Simulation summary

formula & space group & system & method & remark & result \\
\hline
CN$_{2}$Nb$_{2}$W & Amm2 & neutral W vacancy defect, 30-atom cell, μ$_{i}$ = μ$_{i}$(pure element) & DFT-r2SCAN & doubtful: it includes the strain energy of another functional's geometry & formation energy 1.72 eV \\
Co$_{2}$NiS$_{4}$ & I4$_{1}$/amd & Ge atom occupying a Co lattice site, 1 in every 8 substituted & DFT-PBEsol & - & N(E) within ~0.4 eV of E$_{F}$ 0.553 states/eV per atom \\
HSeY & P$\bar{6}$m2 & neutral interstitial Li atom, 24-atom cell, μ$_{i}$ = μ$_{i}$(pure element) & DFT-PBEsol & - & formation energy 0.90 eV \\
ClI$_{3}$Tl$_{2}$Zn & P2$_{1}$ & - & SCAN & doubtful: it includes the strain energy of another functional's geometry & formation energy referenced to the P21 phases of Tl$_{2}$ZnI$_{4}$ and Tl$_{2}$ZnCl$_{4}$ 6.001 meV atom⁻¹ \\
Fe$_{2}$InS$_{8}$Sc$_{3}$ & R$\bar{3}$m & - & DFT-PBE & doubtful & N(E) within ~0.4 eV of E$_{F}$ 0.428 states/eV per atom; near-E$_{F}$ spin polarization -96.85 % \\
Bi2Sb2Se3TeS2 & Pm & - & PBE+D3(BJ) & - & formation energy referenced to the R3m phases of Bi$_{2}$Sb$_{2}$Se$_{3}$Te$_{3}$ and Bi$_{2}$Sb$_{2}$Se$_{3}$S$_{3}$ 4.446 meV atom⁻¹ \\
Al$_{2}$InO$_{6}$Sc & R3 & neutral Sc vacancy defect, 40-atom cell, μ$_{i}$ = μ$_{i}$(pure element) & MACE-MPA-0 (machine-learned potential) & - & formation energy 12.05 eV \\
CuBiS2 & Pnma & (010) surface, 9.7 Å film & DFT-PBEsol & - & γ$_{surf}$ 0.41 J/m² \\